Calculated properties

trigonal Fe2Si [P-3m1, trigonal], under biaxial strain of +0.5% in the (0001) plane
functional: DFT (PBEsol)
lattice strain perpendicular to the (0001) planes: -0.298 %

cubic IrNi [Pm-3m, cubic]
functional: vdW-DF2
remark: without LO-TO splitting
highest Γ-point phonon frequency: 198 cm^-1

trigonal Cs6OTe2 [P-3m1, trigonal]
functional: hybrid DFT (HSE06)
calculated band gap: 2.61 eV

ScInN2 [P-3m1]
functional: DFT (r2SCAN)
mean atomic volume: 12.1 Å3/atom